Simulation summary

crystal, space group, case, method, remark, result
gaseous ZnMe(SiMe3), -, name: methyl(trimethylsilyl)zinc, ωB97M-V//ωB97X-D3(BJ), -, share of the orbital emptied by vertical ionization that lies outside the free atoms' occupied shells 7 %; root-mean-square radius of the orbital emptied by vertical ionization 2.3 Å
the reaction SiHCl* → SiH* + Cl* on Si-terminated PtSi(011) (axes b < a < c), -, -, rev-vdW-DF2, -, Si-Cl distance in the transition state (breaking bond) 2.44 Å; magnitude of the transition state's imaginary frequency (rigid slab) 119 cm-1; net Bader charge on the adsorbate in the transition state 0.11 e; zero-point correction to the forward barrier -0.03 eV
scandium trialuminide, #221, He bound to the Al vacancy, PBEsol on rescaled r2SCAN geometries, not checked against measurements, log10 of the vacancies per host atom needed to trap half of the He (100 °C) -22.2; log10 of the vacancies per host atom needed to trap half of the He (400 °C) -12.8; log10 of the vacancies per host atom needed to trap half of the He (800 °C) -8.5
an extra Mo atom in amorphous Zr41Si11N48, -, "relaxed from the largest voids, mean over sites", DFT-r2SCAN, a learned potential made the glass, Bader charge of Mo (at rest) 0.63 e; Bader volume of Mo (at rest) 17.1 Å³; magnetic moment of Mo (at rest) 0.0 μB; distance from Mo to its nearest atom (at rest) 2.09 Å
amorphous Si3N4 with 4.3 NH2 and 4.3 NH per nm², -, "reaction [C6H5S]* + Ru(tmm)(CO)3 → [C6H5S]Ru(tmm)(CO)2* + CO (Ru(tmm)(CO)3 = tricarbonyl(trimethylenemethane)ruthenium) at a full inhibitor layer of benzenethiol (bound by PhSH + NH2* → C6H5S* + NH3; 3.4 per nm²), 1.16 nm² cell, gas at 10 Pa", transition-state theory on r2SCAN+rVV10, not checked against measurements; a higher saddle may lie on the way; an unconfirmed saddle; its edge-sharing tetrahedra may be unusually reactive; one patch of a glass that a learned potential made; the slab has a lower form; with estimated vibrations, "log10 of the net rate per site in s⁻¹, ignoring competing reactions (150 °C) -32.1; log10 of the net rate per site in s⁻¹, ignoring competing reactions (250 °C) -26.0; log10 of the net rate per site in s⁻¹, ignoring competing reactions (350 °C) -21.9"
the gas-phase dissociation CHF2Br⁻ (in loosely held pieces) → CHFBr⁻ + F, -, -, ωB97M-V//ωB97X-D3(BJ), not checked against measurements, dissociation energy at 0 K 4.47 eV
bare NiO(100), -, "reaction Ni* + TaCl5(g) → [1 Ta in Ni's place, with 3 Cl adsorbed]* + NiCl2(g) at a top Ni atom (originally bonded to 5 O), 1.38 nm² cell", rev-vdW-DF2//r2SCAN+rVV10, not checked against measurements, reaction energy of the conversion -2.29 eV
SiO2 on Si(111), -, Si atom (bonded to 1 O at 1.67 Å and 3 Si at 2.32 to 2.38 Å; 5.4 Å from the defect's centre; 0.8 Å into the Si from the interface) at interstitial H (charge +1; 1.2 Å into the amorphous SiO2 from the interface) in a stack, PBEsol ΔSCF on HSE06 geometries, atoms' shifts narrowly missed their lab check; one small model of the interface; a lower structure may be missing; the frozen core made Si's shifts 12% too large in test molecules, core-level Si 2p binding-energy shift (relative to the same atom without the defect) 0.33 eV; initial-state part of the Si 2p shift (relative to the same atom without the defect) 0.35 eV; final-state (screening) part of the Si 2p shift (relative to the same atom without the defect) -0.02 eV
hydroxylated α-cristobalite SiO2(101) with 4.9 single silanols per nm², -, "reaction O-SiPh(OMe)2* + H2O → O-Si(OH)(OMe)2* + C6H6 (co-reactant's ligand exchange; following O-H* + SiPh(OMe)3 → O-SiPh(OMe)2* + MeOH; the grafted Si is bonded to one O of the surface), periodic surface cell, 1.63 nm²", transition-state theory on HSE06-D3(BJ)//r2SCAN+rVV10, r2SCAN+rVV10 missed its lab check on barriers, "log10 of the rate constant of crossing the barrier in s⁻¹ (from the adsorbed state, 300 °C) -6.3; log10 of the rate constant of crossing the barrier in s⁻¹ (from the adsorbed state, 400 °C) -3.5"
TiO2 in the rutile structure with Al on 2 of the Ti sites and 1 O site left vacant in 8 formula units, -, "most energetically favorable configuration examined, (110) film with -1% biaxial misfit strain, symmetry Cm", HSE06 on r2SCAN+rVV10 geometries, not checked against measurements, calculated band gap 3.81 eV
oxygen atom bound to the bare platinum(111) surface, -, θ = 0.94 nm⁻², rev-vdW-DF2, -, shortest bond from adsorbate O to surface Pt 2.04 Å
gas-phase reaction SiH(CH3)3 → SiH(CH3)2 + CH3, -, -, a collision-limit estimate on PBE0-D3(BJ) with Lindemann falloff, not checked against measurements, "log10 of an upper bound on the rate constant in s⁻¹ (300 °C, in 100 Pa of N2) -14.6"
thermal Ru ALD on Ru(0001) using Ru(C6H6)(TMM) followed by (CH3)3CNH2, -, "doses: 10 Pa for 2 s then 100 Pa for 10 s, with 5 s purges, tmm: trimethylenemethane", a mean-field microkinetic model on r2SCAN+rVV10//rev-vdW-DF2 (worse than guessing on published processes), "this model missed its lab check; the model has no sink for the precursor's carbon, so any that stays limits growth; no growth of Ru, with solid C favoured; that may be false, as this functional puts deposition too far uphill", net Ru growth per cycle (100 °C) 0.00 atoms/nm²; net Ru growth per cycle (200 °C) 0.00 atoms/nm²; net Ru growth per cycle (300 °C) 0.00 atoms/nm²; net Ru growth per cycle (400 °C) 0.00 atoms/nm²
isolated neutral Se–Bi diatomic system, -, most stable electronic state found within the spin-unrestricted approach, scalar-relativistic r2SCAN, -, expectation value of S² (0.35 Å apart) 0.75; expectation value of S² (0.4 Å apart) 3.76; expectation value of S² (0.45 Å apart) 3.77; expectation value of S² (0.5 Å apart) 3.85; expectation value of S² (0.6 Å apart) 3.81; expectation value of S² (0.7 Å apart) 3.76
a free-standing (011) film of 8 cation layers cut from polar orthorhombic (Pca21) Hf0.5Zr0.5O2, -, "polar axis c, Hf and Zr in alternate planes, at -3% biaxial strain, bare, faces named by its polarization as cut", r2SCAN+rVV10, "not checked against measurements; the film left that phase as it relaxed, and what it became depends on the search", spacing between cation layers 1 and 2 (counted from the polarization's positive face) 1.231 Å; spacing between cation layers 2 and 3 (counted from the polarization's positive face) 2.491 Å; spacing between cation layers 3 and 4 (counted from the polarization's positive face) 1.373 Å; spacing between cation layers 4 and 5 (counted from the polarization's positive face) 2.393 Å; spacing between cation layers 5 and 6 (counted from the polarization's positive face) 1.373 Å; spacing between cation layers 6 and 7 (counted from the polarization's positive face) 2.492 Å
aqueous [Nb(O2)2(OH)(H2O)3], -, "distorted dodecahedral, singlet, ligand bound by 4 O; ligand, in any protonation state: peroxide", ωB97M-V/SMD//B3LYP-D4 with no outer waters, -, lowest Wiberg bond order from Nb to the ligand's O 0.69; highest Wiberg bond order from Nb to the ligand's O 0.76; Wiberg bond order from Nb to hydroxide 0.79; lowest Wiberg bond order from Nb to water 0.27; highest Wiberg bond order from Nb to water 0.31
"In-Ga-Zn oxide (amorphous, 1:3:6 metal atomic ratio)", -, "O atom (bonded to 1 In, 1 Ga and 2 Zn; 3.99 Å from the defect) at interstitial H (charge +1; as a hydroxyl; nearest metals Zn at 2.4 Å, Zn at 2.5 Å, Zn at 2.7 Å, Ga at 2.9 Å and In at 2.9 Å)", HSE06 on r2SCAN geometries, such values missed their lab check; a learned potential made the glass, quadrupole coupling C_Q of ¹⁷O -3.36 MHz
"XeF2 adsorbed on fluorinated monoclinic HfO2(-111), with 18.3 F per nm²", -, "coverage 0.76 per nm², intact", r2SCAN+rVV10, "the surface is metastable, as it has a lower form; a bond of the surface opens", deformation energy of the surface 0.52 eV; deformation energy of the adsorbate 0.16 eV; interaction energy of the deformed adsorbate and surface -1.67 eV; nonlocal dispersion term of the adsorption energy -0.28 eV; zero-point energy change on adsorption 0.03 eV; highest harmonic wavenumber of the adsorbate 584 cm-1
Ti, P63/mmc, "interstitial N, most stable site, N next to 6 Ti", DFT-r2SCAN, "rough, from a coarse k-mesh", relaxation volume 4.9 Å³
TiN(100)-supported Ir_5 cluster (bare support), -, prior to any reaction with the substrate, r2SCAN+rVV10, "this method missed its lab check; a larger cell may hold a lower, longer shape", energy of the heaped or upright form less the flat-lying form -1.01 eV
rutile TiO2 with 1 Hf for Ti in 8 formula units, -, "(110) film at 0% biaxial strain, space group C2/m, the ideal rutile cell's axes a ≤ b", DFT-PBEsol, the same calculation in r2SCAN+rVV10 missed its lab check; for one orientation of the dopants; r2SCAN+rVV10 missed a lab check of how strain shifts anatase's soft mode; undoped rutile TiO2 comes out much too soft, soft-mode frequency along a 43 cm-1; soft-mode frequency along b 43 cm-1; soft-mode frequency along c 68 cm-1; soft-mode share of the ionic permittivity along a 0.20; soft-mode share of the ionic permittivity along b 0.20; soft-mode share of the ionic permittivity along c 0.62
gaseous AsH2Ph, -, name: phenylarsine, B2GP-PLYP-D3(BJ)//ωB97X-D3(BJ), not checked against measurements, vertical ionization energy 9.23 eV; adiabatic ionization energy 8.41 eV
amorphous Ga-Zn-O with Ga:Zn = 1:2, -, "Ga atom (bonded to 4 O; 2.88 Å from the defect) at interstitial H (charge -1; as H on metal; nearest metals Ga at 1.6 Å, Zn at 1.8 Å, Zn at 2.8 Å, Ga at 2.9 Å and Ga at 2.9 Å)", HSE06 on r2SCAN geometries, "such values missed their lab check; a learned potential made the glass; usually not the lowest form at this charge; the sign means little, as η is near 1", quadrupole coupling C_Q of ⁷¹Ga 11.3 MHz
B1 magnesium oxide, -, "zinc dopant on a magnesium site, global-minimum configuration found for each charge state", DFT-HSE06, the supercell may bias an open shell's anisotropy; not checked against measurements, "change in formation energy at a hydrostatic volume change of -1.5% (charge +1, Fermi level at the valence band top) 19 meV; change in formation energy at a hydrostatic volume change of +1.5% (charge +1, Fermi level at the valence band top) -19 meV; change in formation energy at -2% biaxial strain in the (001) plane in the most favourable orientation (charge +1, Fermi level at the valence band top) 16 meV; change in formation energy at +2% biaxial strain in the (001) plane in the most favourable orientation (charge +1, Fermi level at the valence band top) -39 meV; change in formation energy at -1% strain under uniaxial stress along [110] in the most favourable orientation (charge +1, Fermi level at the valence band top) 25 meV; change in formation energy at +1% strain under uniaxial stress along [110] in the most favourable orientation (charge +1, Fermi level at the valence band top) 28 meV"
electron ionization of gaseous C2F5Br with neutral loss of CF2Br to leave CF3⁺ and 2 free electrons, -, parent molecule: bromopentafluoroethane, ωB97M-V//ωB97X-D3(BJ), -, thermochemical threshold energy at 0 K 12.91 eV
layered hexagonal (held flat) Al0.83Sc0.17N with La on 12.5% of the cation sites, -, "stress-free, one quasi-random Al34Sc8La6N48 cell", DFT (LDA), not checked against measurements, energy relative to the wurtzite phase 147.5 meV per formula unit
ferroelectric o-phase (Pca21) Hf0.5Zr0.5O2 (001) layer between two grounded W (110) contacts, -, "8 cation planes thick, ordered alloy, bcc W strained to fit the film, abrupt single-domain model, polarization counted from cubic fluorite, with W in place of all the outermost cations and 1 O added for each outermost cation at its top interface, polarized toward the top interface, at the interface that the polarization points toward", r2SCAN+rVV10, not checked against measurements, distance from the film's outermost cations to the electrode's first plane 2.67 Å; buckling of the electrode's first plane 0.26 Å; Bader charge of the nearer half of the electrode 6.15 e/nm²; mean Bader charge of the film's outermost O -1.07 e; greatest height of the film's O beyond its outermost cations 1.46 Å
"fluorinated α-Al2O3(0001), with 15.3 F per nm²", -, "reaction Al(HCOO)3* → Al vacancy + Al(HCOO)3(g) at a top Al atom (originally bonded to 3 O and 3 F), 1.37 nm² cell", ωB97M-V//r2SCAN+rVV10, not checked against measurements, desorption energy of the etch product 3.26 eV
CsCl-type ruthenium monosilicide, #221, -, rev-vdW-DF2, -, harmonic enthalpy of formation at 298 K -0.580 eV/atom
"In-Ga-Zn oxide (amorphous, 2:3:1 metal atomic ratio)", -, "O atom (bonded to 2 In and 2 Ga; to 1 In, 1 Ga and 1 Zn without the defect; 2.94 Å from the defect) at an O vacancy holding one H (charge -1; as H on metal; the missing O was bonded to 2 In, 1 Ga and 1 Zn; nearest metals In at 1.5 Å, In at 1.8 Å, In at 2.6 Å, In at 2.8 Å and Ga at 3.4 Å)", DFT-r2SCAN, "not checked against measurements; a learned potential made the glass; metals trap two of the electrons, and in HSE06 such forms are almost never as stable as charge +1; without the cell's charged background, about 0.2 eV higher per unit of positive charge; with the core hole its sign may differ", initial-state O 1s binding-energy shift (relative to its element's mean in the defect-free film) -0.28 eV; initial-state O 1s binding-energy shift (relative to the same atom without the defect) 0.18 eV
gas-phase dissociative ionization e⁻ + InMe(acac) → InMe⁺ + acac + 2 e⁻, -, acac: acetylacetonato, PBE0-D3(BJ)//ωB97X-D3(BJ), not checked against measurements, thermochemical threshold energy at 0 K 9.67 eV
the gas-phase reaction SiCl3(NiPr2) → SiCl3 + NiPr2, -, -, a collision-limit estimate on ωB97M(2)//PBE0-D3(BJ), not checked against measurements, log10 of an upper bound on the high-pressure rate constant in s⁻¹ (200 °C) -24.6; log10 of an upper bound on the high-pressure rate constant in s⁻¹ (300 °C) -16.7; log10 of an upper bound on the high-pressure rate constant in s⁻¹ (400 °C) -11.2